Computed values

| compound | space group | system | method | E_vac − E_VBM [eV] |
|---|---|---|---|---|
| monoclinic Fe₇Ca₂O₁₁ | C2/m, #12 | (110) surface plane, terminated by O over Ca, from the bulk band edges | r²SCAN | 3.38 |